Calculated properties

crystal, symmetry, method, "energy of mixing ΔE_mix (reference states: Rb2NaIrBr6 and K2NaIrBr6, both in space group P-3m1) [meV per atom]"
ordered K1.5Rb0.5NaIrBr6, Cm, DFT (PBEsol), 0.043